Mg2C3 in C2/m, anion: C
functional: r²SCAN
energy change on hydrolysis to give CH4: -3.78 eV per H₂O

Nb2C in P-3m1, anion: C
functional: r²SCAN
energy change on hydrolysis to give CH4: -1.38 eV per H₂O